Simulation summary

formula	symmetry	case	functional	remark	result
MoCoSi	F-43m	-	SCAN	doubtful	density of electronic states g(E) within roughly 0.4 eV on either side of the Fermi level 0.842 states/eV per atom; spin polarisation near the Fermi level 65.72 %
HfZrTa2Se8	P2/m	-	LDA+SOC	-	density of electronic states g(E) within roughly 0.4 eV on either side of the Fermi level 0.428 states/eV per atom
hcp Hf	-	tantalum substitutional (Ta(Hf)), 1 of 36 replaced	DFT (PBEsol)	-	density of electronic states g(E) within roughly 0.4 eV on either side of the Fermi level 0.928 states/eV per atom
A15 Nb3Au	-	-	DFT (PBE)	-	density of electronic states g(E) within roughly 0.4 eV on either side of the Fermi level 1.192 states/eV per atom; shear modulus (VRH average) 67.28 GPa; VRH Young's modulus 179.9 GPa; C11 345.5 GPa; C12 103.4 GPa; C44 44.42 GPa